the study of a defect in DD-RSH-CAM (with r2SCAN+rVV10's lattice and size correction) predicts that S vacancy in Ag2In2TeS3 (C2) has a defect's acceptor level by DD-RSH-CAM, above the valence-band top of 1.60 eV, a distance of the anion vacancy's deepest level from a band edge, by DD-RSH-CAM of 0.40 eV and a defect's donor level by DD-RSH-CAM, below the conduction-band bottom of 1.37 eV.
r²SCAN predicts that Mg9 N3 P1 Sb2 (P4/mmm) has a volume of 15.7 Å³/atom.
r2SCAN+rVV10 predicts that K1 Pt3 Sc1 (P4mm) has a density of 8.96 g/cm³, an energy above competing phases of 76 meV/atom, a cohesive energy of 5.52 eV/atom and a states at Fermi level of 0.68 per eV per atom.
PBEsol gives a (211)-oriented Pd2 Si1 Y1 surface (Pnma) a surface energy of 1.56 J/m2.